Calculated properties

Crystal	Space group	System	Functional	Remark	Total energy with respect to the Cm configuration with 75% unlike-atom pairs [meV/atom]
ordered Ge0.5Si0.5O2	Cc, no. 9	-	MACE-MPA-0 (machine-learned potential)	-	-5.007
ordered Sn0.625Ge0.375	Cm, no. 8	Cm configuration, 38% heteroatomic pairs	r2SCAN+D3(BJ)	doubtful: it includes the strain energy of another functional's geometry	37.62